First-principles data

With HISS, we obtain for interstitial H near the interface of Al2O3 on In-terminated InAs(001) (2.0 Å into the InAs from interface 2, the lower cation-terminated (001) face of InAs against Al2O3, bonded to 1 As at charge +1, bonded to 1 In at charge -1) (remark: one site in one model; one charge is only metastable; includes a wider rearrangement of the stack; not converged with the cell's size; the same calculation in HSE06 missed its lab check) a defect transition level (+1/0) above EV of InAs of 1.82 eV and a defect transition level (+1/-1) above EV of InAs of 1.17 eV.
With TASK, we obtain for In_As near the HfO2/In-terminated InAs(001) interface (5.0 Å into the InAs from interface 2, the lower cation-terminated (001) face of InAs against HfO2, at a site bonded to 4 In) (remark: one site in one model; one charge is only metastable; includes a wider rearrangement of the stack; its depth differs with its charge; the same calculation in HSE06 missed its lab check) a defect transition level (+4/+3) above EV of InAs of -0.08 eV and a defect transition level (+4/+1) above EV of InAs of -0.25 eV.